crystal, case, functional, remark, result
CF adsorbed on Ru(0001) precovered with 1 ML H in fcc hollows, "coverage 0.99 per nm², reacted: CHF (with H from the surface, on Ru)", vdW-DF2, not checked against measurements; other products may be lower, reactive adsorption energy from the gas (negative if exothermic) -3.66 eV
anatase (titanium dioxide), "Ti vacancy paired with H at an interstitial site (V_Ti–H_i), charge -3", r²SCAN, "such values missed their lab check, which had only other elements", initial-state Ti 2p binding-energy shift from the perfect crystal (one atom 4.1 Å from the defect's centre) -0.58 eV; initial-state Ti 2p binding-energy shift from the perfect crystal (one atom 4.3 Å from the defect's centre) -0.56 eV
gas-phase dissociative electron attachment e⁻ + TiCl2(NEt2) → TiCl2 + NEt2⁻, -, B2GP-PLYP-D3(BJ)//ωB97X-D3(BJ), not checked against measurements, thermochemical threshold energy at 0 K 2.85 eV
bare AlN(0001) with a (2×2) Al adatom reconstruction, "neutral In atom on Al's site, 1.00 nm² cell", r²SCAN+rVV10, -, mean length of the In atom's bonds to the host (in an adatom's place) 2.68 Å; mean length of the In atom's bonds to the host (in the top atomic layer (a site that bears an adatom)) 2.37 Å; mean length of the In atom's bonds to the host (in the top atomic layer (a threefold site)) 2.30 Å; mean length of the In atom's bonds to the host (in the third atomic layer) 2.12 Å; mean length of the In atom's bonds to the host (in the fifth atomic layer) 2.11 Å
gaseous ZnH(NH2), name: amidohydridozinc, B2GP-PLYP-D3(BJ)//ωB97X-D3(BJ), not checked against measurements, vertical ionization energy 9.20 eV; adiabatic ionization energy 8.92 eV
Si (silicon), "B at an interstitial site (B_i), in its lowest form at each charge", HSE, -, transition level above valence band (+1/-1) 0.88 eV; pressure coefficient of the transition level's height above the valence band (+1/-1) 13 meV/GPa; pressure coefficient of the transition level's depth below the conduction band (+1/-1) -31 meV/GPa
an isolated pair of neutral Nb and Ir atoms, "lowest electronic state found, classical scattering by the repulsive part of the potential, Nb striking Ir at rest, by laboratory energy", scalar-relativistic r²SCAN, not checked against measurements, nuclear stopping cross section (at 148 eV) 312 eV Å²; nuclear stopping cross section (at 445 eV) 639 eV Å²; nuclear stopping cross section (at 1483 eV) 1270 eV Å²; nuclear stopping cross section (at 4450 eV) 2140 eV Å²
R-stacked bilayer MoSe2 halfway between the AbA BcB and AbA CaC stackings, "under a vertical pressure of 2 GPa, sites lettered from the bottom, anions in capitals", DFT-LDA, not checked against measurements, energy (enthalpy) relative to AbA BcB stacking 35.85 meV per unit cell; interlayer spacing between the facing atomic planes 2.975 Å
Cl loss from SiBrCl* to give SiBr* and Cl* on the Si-terminated (10-11) facet of hexagonal-phase MoSi2, -, rev-vdW-DF2, -, Cl-Si distance in the transition state (breaking bond) 2.31 Å; magnitude of the transition state's imaginary frequency (rigid slab) 27 cm-1; net Bader charge on the adsorbate in the transition state -0.42 e; zero-point correction to the forward barrier -0.01 eV
Al atom inserted into amorphous SiBCN containing 8% H, Fermi level at mid-gap, DD-PBE0 on r²SCAN geometries, not checked against measurements; the glass is a bond-switching model; the guest binds to a flaw of the glass in some cells, most stable charge state 1 e
a perfect crystal of fcc Cu, "pulled normal to (111) at 0 K with the lateral lattice held and no shear, in its smallest cell, which allows no slip, tension positive", GGA-PBEsol, -, normal stress (at 30% strain) 24.2 GPa; normal stress (at 33% strain) 22.8 GPa
Si3Ge (P-4m2) with C on 0.694% of the Si sites (2.5×10²⁰ cm⁻³), "ordered alloy, periodic array of neutral dopants, site beside 4 Si, at the undoped r2SCAN lattice, site symmetry -42m, no spin-orbit coupling", TASK on r²SCAN geometries, "not checked against measurements; another form is close in energy, and other methods may prefer it", shift of the valence band edge on doping (aligned at the host's cores) -0.002 eV; spectral weight kept by the valence band edge 98 %; share of the valence band edge on C 0.4 %; shift of the conduction band edge on doping (aligned at the host's cores) -0.011 eV; spectral weight kept by the conduction band edge 99 %; share of the conduction band edge on C 0.0 %